r2SCAN meta-GGA run on Hg3Be4S3Te4 (space group R3m, rhombohedral) finished: ΔHf = -0.35 eV per atom
DFT (PBEsol) run on CaMgAg2Al2 (space group P-3m1) finished: ΔHf = -0.24 eV per atom
r2SCAN meta-GGA run on In2PbFeCl6 (space group R-3, rhombohedral) finished: ΔHf = -1.07 eV per atom
r2SCAN meta-GGA run on C3H7SbO2 (space group P-1, triclinic) (remark: doubtful: it includes the strain energy of another functional's geometry) finished: ΔHf = -0.29 eV per atom
GAM run on Ti4FeAl2O (space group P-3m1, trigonal) (remark: doubtful: it relaxed to a cell whose proportions differ from the given one's by over 8%) finished: ΔHf = -0.62 eV per atom
r2SCAN meta-GGA run on NaAuSe (space group Cmme, orthorhombic) finished: ΔHf = -0.72 eV per atom
RPA@r2SCAN run on CoTeBr (space group P3m1, trigonal) finished: ΔHf = -0.36 eV per atom
r2SCAN+D3(BJ) run on Ta3ReS8 (space group P-6m2, hexagonal) finished: ΔHf = -1.05 eV per atom
vdW-DF3-opt1 run on Pb4Hg4Se2Te3S3 (space group Pm) (remark: doubtful: it includes the strain energy of another functional's geometry) finished: ΔHf = -0.27 eV per atom
RPA@PBEsol run on RuFe2AlC (space group P4/mmm, tetragonal) (remark: doubtful: it includes the strain energy of another functional's geometry) finished: ΔHf = -0.10 eV per atom
HSE06 hybrid DFT run on TlSbSeTe (space group R3m, rhombohedral) finished: ΔHf = -0.30 eV per atom
DFT (PBEsol) run on YFe2S6 (space group P-31m) finished: ΔHf = -0.71 eV per atom
PET-OMAD-S (machine-learned potential) run on BeHgGe2As4 (space group P1, triclinic) finished: ΔHf = -0.03 eV per atom
WC run on ordered Si0.5Ge0.5 (space group R3m, rhombohedral) (remark: doubtful: it includes the strain energy of another functional's geometry) finished: ΔHf = 0.02 eV per atom
DFT (PBEsol) run on HfSn3S7Se (space group R3m, rhombohedral) finished: ΔHf = -0.66 eV per atom
HSE06 hybrid DFT run on HfMn2As2 (space group I4/mmm, tetragonal) finished: ΔHf = 0.35 eV per atom
HSE06 hybrid DFT run on MgCdHg2Se4 (space group P3m1, trigonal) finished: ΔHf = -0.69 eV per atom
TM run on TiCo5Al4 (space group P4/mmm, tetragonal) (remark: doubtful: it includes the strain energy of another functional's geometry) finished: ΔHf = -0.57 eV per atom
r2SCAN meta-GGA run on YFeGa5 (space group P4/mmm, tetragonal) (remark: doubtful: it includes the strain energy of another functional's geometry) finished: ΔHf = -0.35 eV per atom
r2SCAN+D3(BJ) run on Cu2VTe3Se (space group Cm, monoclinic) finished: ΔHf = -0.24 eV per atom
DFT (PBEsol) run on V3AlN2 (space group P63/mmc, hexagonal) finished: ΔHf = -0.98 eV per atom
N12 run on CoAg4Al3 (space group R3m, rhombohedral), ferromagnetic (remark: doubtful: it includes the strain energy of another functional's geometry) finished: ΔHf = -0.09 eV per atom
DFT (PBEsol) run on Au2Ge3 (space group P63/mmc, hexagonal) finished: ΔHf = 0.03 eV per atom
r2SCAN meta-GGA run on MgRhCuZn (space group Pmmm, orthorhombic) finished: ΔHf = -0.35 eV per atom
rVV10 run on InGaCdO4 (space group R3m, rhombohedral) (remark: doubtful: it includes the strain energy of another functional's geometry) finished: ΔHf = -1.63 eV per atom
HSE06 hybrid DFT run on Cd8S3Se4Te (space group P4/mmm, tetragonal) (remark: doubtful: it includes the strain energy of another functional's geometry) finished: ΔHf = -0.55 eV per atom
rev-vdW-DF2 run on Nb2Re2S7Te (space group Pm) (remark: doubtful: it includes the strain energy of another functional's geometry) finished: ΔHf = -0.90 eV per atom
r2SCAN+D3(BJ) run on alpha-KrF2 finished: ΔHf = -0.08 eV per atom; vs observed: KrF2 (solid): formation enthalpy 15.5 kJ/mol (298 K)
HSE06 hybrid DFT run on Cu2Mn2TeO6 (space group C2/m, monoclinic) (remark: not the ground state) finished: ΔHf = -1.11 eV per atom
PET-OMat-S (machine-learned potential) run on Ag2CdBr2I2 (space group P1, triclinic) finished: ΔHf = -0.62 eV per atom
SCAN run on CaO2 (space group I41/amd, tetragonal) (remark: doubtful: it includes the strain energy of another functional's geometry) finished: ΔHf = -1.43 eV per atom; vs observed: CaO2 (I4/mmm): formation enthalpy -652.7 kJ/mol (298 K)
DFT-LDA run on KMn2S2 (space group I4/mmm, tetragonal) (remark: doubtful: it includes the strain energy of another functional's geometry) finished: ΔHf = -0.78 eV per atom